DFT results

OsCrPbO$_{6}$ (space group P312, No. 149)
functional: DFT (r2SCAN)
electric field gradient (EFG) V$_{zz}$ at lead nuclei: -3.77 ×10²¹ V/m²
Pb quadrupolar asymmetry parameter η$_{Q}$: 0.00
electric field gradient (EFG) V$_{zz}$ at chromium nuclei: -1.27 ×10²¹ V/m²
Cr quadrupolar asymmetry parameter η$_{Q}$: 0.00
Cr NQCC (absolute value): 4.59 MHz
highest zero-field quadrupole resonance frequency of the Cr nuclei: 2.30 MHz

Zn$_{2}$Pd$_{8}$Nb (space group C2/m, No. 12)
functional: DFT (r2SCAN)
free-carrier plasma energy without interband screening: 3.27 eV
minimum unscreened ħω_p over polarizations: 2.87 eV
−Re(ε)/Im(ε) at a wavelength of 633 nm: 0.05
total solar absorptance of an opaque surface: 36 %
T$_{lum}$ (film thickness 10 nm): 13 %
hyperbolic bandwidth: 0.00 eV

Cu4AuGe (space group Imma)
functional: DFT (r2SCAN)
imaginary part of the dielectric constant due to interband transitions at 3 eV: 9.4
imaginary part of the dielectric constant due to interband transitions at 5 eV: 6.4

Cu$_{5}$Pt$_{6}$P (space group C2/m, No. 12)
functional: DFT (r2SCAN)
imaginary part of the dielectric constant due to interband transitions at 3 eV: 13
imaginary part of the dielectric constant due to interband transitions at 5 eV: 6.7

hohmannite (Fe$_{2}$O(SO$_{4}$)$_{2}$·8H$_{2}$O)
functional: r²SCAN+U+rVV10
N$_{v}$ at 300 K: 8.3e+20 cm⁻³
energy offset ΔE to the next same-spin valence band: 0.00 eV
energy distance to the opposite-spin VBM: 0.05 eV

AcLiOTe (space group P4/nmm, No. 129)
functional: DFT (r2SCAN)
electric field gradient (EFG) V$_{zz}$ at oxygen nuclei: 0.21 ×10²¹ V/m²
O quadrupolar asymmetry parameter η$_{Q}$: 0.00
O NQCC (absolute value): 0.128 MHz
highest zero-field quadrupole resonance frequency of the O nuclei: 0.038 MHz
electric field gradient (EFG) V$_{zz}$ at tellurium nuclei: 1.44 ×10²¹ V/m²
Te quadrupolar asymmetry parameter η$_{Q}$: 0.00

PaP2O7 (space group P212121)
functional: DFT (r2SCAN)
energy above the convex hull: 0.0 meV atom⁻¹
cohesive energy per atom: 6.16 eV/atom
theoretical density: 3.94 g cm⁻³
formation energy with SOC: -2.859 eV/atom

NpSrTl$_{2}$F$_{8}$ (space group Pmmm, No. 47)
functional: hybrid DFT (HSE06)
calculated smallest direct band-gap energy E$_{g}$,dir: 3.46 eV

Ag$_{5}$Pd (space group Cmmm, No. 65)
functional: DFT (r2SCAN)
formation energy: -0.05 eV/atom

PdLa$_{5}$Te$_{4}$ (space group I4/mmm, No. 139)
functional: r²SCAN+rVV10
DOS(E$_{F}$) (with SOC): 0.72 per eV per atom

Au$_{2}$MgF$_{8}$ (space group I$\bar{4}$, No. 82)
functional: DFT (r2SCAN)
occupation n_5d per Au atom: 8.6
centre of gravity of the occupied Au 5d states with respect to the top of the valence band: -2.74 eV
occupation n_2p per F atom: 5.6
centre of gravity of the occupied F 2p states with respect to the top of the valence band: -2.80 eV

K$_{3}$Ga$_{2}$P$_{3}$O$_{12}$ (space group Pna2$_{1}$, No. 33)
functional: DFT (r2SCAN)
⟨V$_{Bader}$⟩(K): 20.6 Å³
⟨V$_{Bader}$⟩(Ga): 8.7 Å³
⟨V$_{Bader}$⟩(P): 2.9 Å³
⟨V$_{Bader}$⟩(O): 17.9 Å³

La$_{8}$GeAs$_{3}$Te$_{4}$ (space group R$\bar{3}$m, No. 166)
functional: r²SCAN+rVV10
DOS(E$_{F}$) (with SOC): 0.41 per eV per atom

Pt$_{3}$BaP (space group P4/nmm, No. 129)
functional: DFT (r2SCAN)
formation energy: -0.86 eV/atom

Sb$_{2}$Te (space group Cmcm, No. 63)
functional: r²SCAN+rVV10
σ$_{abs}$/V for a small spherical nanoparticle in water at λ = 400–700 nm: 6.0 μm²/μm³
σ$_{abs}$/V for a small spherical nanoparticle in water at λ = 700–1350 nm: 1.1 μm²/μm³

GaY$_{3}$OS (space group P2$_{1}$/m, No. 11)
functional: DFT (r2SCAN)
mean imaginary dielectric constant ε₂ due to interband transitions at wavelengths of 800 to 2500 nm: 14